Computed values

HSE06 on r²SCAN geometries run on a-InGaZnO4 cooled at a rate of 270 × 10¹² K/s, O atom (bonded to 1 In, 1 Ga and 2 Zn at 1.90 to 2.23 Å), pristine structure from quench run 1 (remark: such values missed their lab check; a learned potential made the glass) finished: C_Q (e²qQ/h) of ¹⁷O = -2.25 MHz